First-principles data

Task: estimate the LAK result for SrPb2SnTe3S in Pm (+1% uniaxial strain along [100]).
Answer: direction-averaged hole mass m_h (harmonic mean) 0.151 m0